Calculated properties

When Mg2 Sc1 Y3 (space group P4/mmm) (+3% uniaxial strain along [100]) is calculated with hybrid DFT (HSE06), the mean density of states in a window of roughly ±0.2 eV centred on EF is 1.044 states/eV per atom.
We ran AM05 on MnP-type tungsten phosphide and found that its mean density of states in a window of roughly ±0.2 eV centred on EF is 0.391 states/eV per atom.
We ran DFT (r2SCAN) on Cu4 W1 (space group I4/mmm) (remark: doubtful) and found that its mean density of states in a window of roughly ±0.2 eV centred on EF is 0.438 states/eV per atom.
We ran hybrid DFT (HSE06) on Zn3InSnSe2 (space group R-3m) (on the lattice of Ni3InSnSe2) and found that its mean density of states in a window of roughly ±0.2 eV centred on EF is 0.120 states/eV per atom.
When NiAs-type SnCu (-1% biaxial strain in the (0001) plane) is calculated with hybrid DFT (HSE06), the mean density of states in a window of roughly ±0.2 eV centred on EF is 0.267 states/eV per atom, the ⟨vF⟩ is 13.31 10⁵ m/s, the strain energy is 2.374 meV/atom and the average in-plane stress (tensile positive) is -1.930 GPa.
When Cd1 Sn1 (space group Pm-3m) is calculated with vdW-DF3-opt2, the mean density of states in a window of roughly ±0.2 eV centred on EF is 0.483 states/eV per atom and the ⟨vF⟩ is 12.17 10⁵ m/s.
When P2 Te4 Ti1 Zr3 (space group Pm) (on the lattice of Zr3TiP2Se4) is calculated with rev-vdW-DF2, the mean density of states in a window of roughly ±0.2 eV centred on EF is 0.439 states/eV per atom.
We ran hybrid DFT (HSE06) on B2 MnRh (+0.8% biaxial strain in the (110) plane) and found that its mean density of states in a window of roughly ±0.2 eV centred on EF is 0.447 states/eV per atom, its spin polarization near EF is 1.73 %, its largest atomic spin magnetic moment is 4.317 μ_B, its strain energy is 1.636 meV/atom and its average in-plane stress (tensile positive) is 2.200 GPa. In experiments on unstrained MnRh (tetragonal CuAu (L1_0) type, P4/mmm), the ordered moment is 2.3 μB (for Mn, 77 K, neutron diffraction).
When LaIrSb (space group P63/mmc) is calculated with DFT (r2SCAN), the mean density of states in a window of roughly ±0.2 eV centred on EF is 0.972 states/eV per atom, the directionally averaged bare plasma frequency is 4.113 eV, the Drude plasma frequency for light polarized in the basal plane is 4.346 eV, the Drude plasma energy ħω_p along the c axis is 3.602 eV, the ⟨ρλ⟩ (orientational average) is 12.22 10⁻¹⁶ Ω m² and the ρ0λ within the basal plane is 12.25 10⁻¹⁶ Ω m².
When Cr1 Nb3 V2 (space group Cmmm) (+3.6% biaxial strain in the (001) plane) is calculated with rMS-RPBEl (remark: doubtful: it relaxed to a cell whose proportions differ from the given one's by over 8%), the mean density of states in a window of roughly ±0.2 eV centred on EF is 1.419 states/eV per atom, the strain energy is 28.15 meV/atom and the average in-plane stress (tensile positive) is 8.229 GPa.
When Sb1 Sn1 V6 (space group Pm-3) is calculated with DFT (PBEsol), the mean density of states in a window of roughly ±0.2 eV centred on EF is 1.150 states/eV per atom, the Voigt–Reuss–Hill shear modulus is 68.61 GPa, the E_VRH is 183.1 GPa, the elastic stiffness constant C11 is 320.1 GPa, the elastic stiffness constant C12 is 116.5 GPa and the elastic stiffness constant C44 is 52.42 GPa.
When Cu2 Ir1 (space group C2/m) is calculated with vdW-DF3-opt2, the mean density of states in a window of roughly ±0.2 eV centred on EF is 1.176 states/eV per atom.
When P2 Ru2 Sr1 (space group I4/mmm) is calculated with DFT-LDA, the mean density of states in a window of roughly ±0.2 eV centred on EF is 0.320 states/eV per atom.
We ran vdW-DF on Mo2 N2 Ti1 V1 (space group Imm2) and found that its mean density of states in a window of roughly ±0.2 eV centred on EF is 0.549 states/eV per atom.
We ran DFT (PBEsol) on Cd1 In2 Mg1 Pt2 (space group P-4m2) (+1% biaxial strain in the (001) plane) and found that its mean density of states in a window of roughly ±0.2 eV centred on EF is 0.415 states/eV per atom and its average in-plane stress (tensile positive) is 1.176 GPa.
We ran optB88-vdW on VF3 (space group Pm-3m) and found that its mean density of states in a window of roughly ±0.2 eV centred on EF is 0.733 states/eV per atom, its ⟨vF⟩ is 1.940 10⁵ m/s, its spin polarization near EF is 100 % and its largest atomic spin magnetic moment is 1.831 μ_B.
When Ba1 Ga2 Pd2 Sc1 (space group P-3m1) (on the lattice of BaYPd2Ga2) is calculated with optB88-vdW, the mean density of states in a window of roughly ±0.2 eV centred on EF is 0.832 states/eV per atom.
When Al3 As2 Ga1 N2 (space group Cmm2) is calculated with r2SCAN+D3(BJ)+SOC, the mean density of states in a window of roughly ±0.2 eV centred on EF is 0.130 states/eV per atom.
When CuSbSn (space group P4/nmm) is calculated with hybrid DFT (HSE06) (remark: doubtful), the mean density of states in a window of roughly ±0.2 eV centred on EF is 0.216 states/eV per atom.
When LaHfIr2 (space group P4/mmm) is calculated with r2SCAN+SOC, the mean density of states in a window of roughly ±0.2 eV centred on EF is 0.774 states/eV per atom and the ⟨vF⟩ is 3.376 10⁵ m/s.
When rhodium aluminide (space group P4_2/mmc) is calculated with WC, the mean density of states in a window of roughly ±0.2 eV centred on EF is 0.656 states/eV per atom.
When Mo1 O6 Si1 Sn2 (space group R3) is calculated with LAK, the mean density of states in a window of roughly ±0.2 eV centred on EF is 0.368 states/eV per atom, the spin polarization near EF is 100 % and the largest atomic spin magnetic moment is 1.732 μ_B.
When La1 Ni1 Rh1 (space group Imma) is calculated with MGGAC, the mean density of states in a window of roughly ±0.2 eV centred on EF is 0.619 states/eV per atom.
We ran DFT (r2SCAN) on Cu1 P2 Zr1 (space group P4/nmm) (remark: doubtful: the average over energy may be far from the value at the Fermi level itself, and can even change the other way) and found that its mean density of states in a window of roughly ±0.2 eV centred on EF is 0.310 states/eV per atom.